Computed values

crystal; case; theory; Bader net atomic charge (NAC) of Mg [e]; Q_Bader(ligands, total) [e]; Δz of the Mg atom (positive outward) [Å]; shortest bond length between the Mg atom and the surface [Å]; residual coordination number of the Mg atom to the surface
MgCl₂ (10-14); "top Mg atom (originally bonded to 5 Cl) carrying 1 acnac (the surface has 1 Cl fewer; acnac = 4-iminopent-2-en-2-olate), 1.56 nm² cell"; r2SCAN+rVV10; 1.75; -0.87; 0.10; 2.42; 4